With r2SCAN+rVV10, we obtain for the band of the O-H stretch of OH bonded to Si (the higher in wavenumber of 2 such; one mode per cell) at the reacting site after the step O-Hf(C5H5)(NMe2)2* → O-HfH(C5H5)(NMe2)* + MeN=CH2 (earlier: HfCp(NMe2)3 binds at O-H and loses NMe2 as HNMe2) on (101) surface of α-cristobalite SiO₂ with 4.9 Q³ silanols/nm² (1.6 nm² cell) (remark: such values missed their lab check in r2SCAN+rVV10; the product may have lower forms) a harmonic wavenumber of 3541 cm-1, a Morse estimate of the anharmonic vibrational wave number of 3305 cm-1 and a harmonic frequency of the deuterated isotopologue (D replacing H) of 2581 cm-1.

Calculations on an O atom (neighbours Zn at 1.92 Å (which has 4 O), Zn at 1.95 Å (5 O), In at 2.33 Å (5 O)) in non-crystalline InGaZnO₄ formed by cooling at 3 kelvin per picosecond (defect-free, quenched sample 2, 1 eV broadening, energy scale calibrated to ZnO's measured peak) with LAK with a full core hole on r2SCAN geometries (remark: such values missed their lab check; a learned potential made the glass) yield a leading-edge position of the O K-edge XAS at σ_abs = 0.25 Mb of 531.07 eV, an O K-edge XAS centroid (528–548 eV) of 538.47 eV, an O K-edge NEXAFS peak position (1st of 3) of 532.7 eV, a position of the 2nd of 3 oxygen K-edge absorption peaks of 539.1 eV and an energy position of peak 3 of 3 in the O K-edge absorption spectrum of 543.8 eV.

Calculations on the Tiᵢ defect in ferroelectric LiTaO₃ with HSE06 (remark: a lower state may be missing; the guest may have taken a host atom's site; this method missed its lab check on levels) yield a zero-phonon transition energy for hole capture by the q = +3 defect of 3.67 eV, a Franck-Condon shift dFC for capture of a hole by a center of charge +3 of 1.18 eV, an average phonon energy ⟨ħω⟩ for hole trapping at a defect of charge +3 of 74 meV, a lower-bound Huang-Rhys factor for capture of a hole by the defect with charge +3 of 15.9, a ΔEb (classical, nonradiative hole capture, q = +3) of 1.32 eV and a luminescence band maximum for radiative capture of a hole by the defect with charge +3 of 2.49 eV.

With PBEsol, we obtain for adsorbed atomic H on the (0001) surface of Ru (space group P63/mmc) (unreconstructed, with the A step (close-packed, with a square microfacet), on the vicinal (01-19) surface with terraces 10.5 Å wide on average, between A and B steps in turn, one H per 8.1 Å of step, with H at the step, in an fcc hollow, bonded to 1 Ru of the step's edge and 2 Ru of the terrace) a vertical distance above the unrelaxed step edge of 1.04 angstrom, a lateral offset from the unrelaxed step edge toward the lower terrace of -1.55 angstrom and a shortest hydrogen-ruthenium distance of 1.89 angstrom.

Calculations on intact adsorbed GaEt3 on HfO₂(-111) (monoclinic, hydroxylated, 2.3 terminal OH nm⁻² + 2.3 bridging OH nm⁻²) (coverage 0.76 per nm²) with r2SCAN on r2SCAN+rVV10 geometries yield a vacuum level (VL) shift due to the adsorbate, referenced to the adsorbate-free surface of 0.13 eV.